{"formula": "FrCaBO3", "sg": "P213", "xc": "r²SCAN", "mean on site force constant (Fr) [N/m]": 34, "mean on site force constant (Ca) [N/m]": 157, "mean on site force constant (B) [N/m]": 604, "mean on site force constant (O) [N/m]": 279}